{"formula": "trigonal InAlAsSb", "sg": "P3m1", "case": "(11-20) slab, thickness t = 8.6 Å", "xc": "hybrid DFT (HSE06)", "computed lowest direct band-gap energy E_dir [eV]": 1.864}